Computed values

With r2SCAN+rVV10, we obtain for non-crystalline Si0.7Ca0.3O0.959N0.494 (remark: a learned potential made the glass) a material density of 2.837 g/cc, a Young's modulus of 112 GPa, a ⟨CN_cation⟩ of 4.67, an average distance between bonded atoms of 1.987 angstrom and a ΔE_form of -2.45 eV atom⁻¹.
Calculations on non-crystalline 65.3In2O3–24.8HfO2–9.9SnO2 (mol%) with r2SCAN with HSE06's shift (remark: a learned potential made the glass) yield a RI at 633 nm of 2.107.
Calculations on non-crystalline 64In2O3–24.6SnO2–11.4Ga2O3 (mol%) with r2SCAN (remark: a learned potential made the glass) yield a static dielectric constant of 15.3.
With r2SCAN with HSE06's shift, we obtain for non-crystalline SiO1.063N0.624 (remark: a learned potential made the glass) a calculated E_g (Tauc) of 5.35 eV and a RI at 633 nm of 1.709.
Calculations on amorphous Zn76In14Al10 oxide with r2SCAN (remark: a learned potential made the glass) yield a static dielectric constant of 12.5.
Calculations on non-crystalline 37.6ZnO–31.2SiO2–23.7SnO2–7.5In2O3 (mol%) with r2SCAN (remark: a learned potential made the glass) yield a static dielectric constant of 10.9.
Calculations on amorphous As47S53 with r2SCAN (remark: a learned potential made the glass) yield a static dielectric constant of 10.3.
Calculations on non-crystalline Si0.7Al0.23Ba0.07O0.87N0.63 with r2SCAN (remark: a learned potential made the glass) yield a static dielectric constant of 7.61.